DFT results

With DFT-r2SCAN, we obtain for rhombohedral Ba2BiSbO6 (+1% biaxial strain in the (0001) plane) a strain energy of 2.205 meV per atom and an average in-plane stress (σxx + σyy)/2 (tensile > 0) of 2.227 GPa. Calculations on wurtzite gallium(III) phosphide (+1% biaxial strain in the (11-20) plane) with DFT-PBEsol yield a strain energy of 2.104 meV per atom and an average in-plane stress (σxx + σyy)/2 (tensile > 0) of 1.823 GPa. Calculations on Pb4ZnS3Se2 (R3m) (on the lattice of Pb4CdS3Se2) with DFT-HSE06 yield an average nearest-neighbor distance of 2.828 Å and an average nearest-neighbor distance at the 6-coordinate Zn site of 2.793 Å. Calculations on Ta2GaC (R3m) with DFT-HSE06 yield a minimum optical phonon frequency ω_min at the Γ point (imaginary modes negative) of 108.8 cm^-1. Calculations on Nb2Co (I4/mmm) with PBEsol+DMFT yield a max. long-lived d moment (PM state) of 0.502 μ_B, a max. instantaneous d moment of 1.751 μ_B and a quasiparticle mass renormalization of 1.694. With WC, we obtain for Cd5HgS4Te2 (P1) (remark: doubtful: the gap is so narrow that the bands may be crossed or inverted) a calculated minimum direct band gap of 0.130 eV. Calculations on Sn2Pb2CGe3 (Pmm2) with DFT-PBEsol yield a cell volume per atom of 26.4 A^3/atom. Calculations on TiIrCuAl6 (P4mm) with PET-OMat-S (machine-learned potential) yield a ΔHf of -0.26 eV per atom. Calculations on GeSiCSn (Cc) (at 10 GPa) with DFT-PBEsol yield a cell volume per atom of 16.4 A^3/atom. With v2-sregTM, we obtain for Y2HfN (Immm) a density of states N(E) averaged over approximately EF ± 0.2 eV of 0.749 states/eV per atom and a Fermi-surface average of vF of 2.762 10⁵ m/s. Calculations on KTlS (P3m1) with DFT-r2SCAN (remark: without LO-TO splitting) yield a highest Γ-point phonon frequency of 217 cm^-1. Calculations on Sn3MgO4 (Amm2) with DFT-HSE06 (remark: doubtful: it includes the strain energy of another functional's geometry) yield a ΔHf of -1.49 eV per atom.